At the MACE-MPA-0 (machine-learned potential) level, Ba2 Sr1 Zn1 (P4mm) shows a bulk modulus of 14 GPa.